1. TaSbO4 (Cc): HSE total magnetic moment per atom 0.00 μB per atom
2. Ca2InS3 (P-3m1): r2SCAN+rVV10 total magnetic moment per atom 0.00 μB per atom
3. Ga4B39N32 (P-3m1): r²SCAN total magnetic moment per atom 0.00 μB per atom
4. hexagonal Mg₂TiVWN₅ (P6₃mc): r²SCAN total magnetic moment per atom 0.00 μB per atom
5. SrZnSbF (R-3m): r²SCAN total magnetic moment per atom 0.00 μB per atom
6. cubic ScNi (Pm-3m): r²SCAN total magnetic moment per atom 0.00 μB per atom
7. orthorhombic La₃YSb₄Te₄ (Pmm2): r2SCAN+rVV10 total magnetic moment per atom 0.00 μB per atom
8. tetragonal CrGeMoO₆ (P4₂nm): r2SCAN+U total magnetic moment per atom 0.00 μB per atom
9. Y2Bi5Ga2O11 (Aem2): r²SCAN total magnetic moment per atom 0.00 μB per atom
10. orthorhombic yttrium tungstate (Pba2): r²SCAN total magnetic moment per atom 0.00 μB per atom
11. SrAuO2 (C2/m): r²SCAN total magnetic moment per atom 0.00 μB per atom
12. hexagonal NaHg₅ (P6/mmm): r²SCAN total magnetic moment per atom 0.00 μB per atom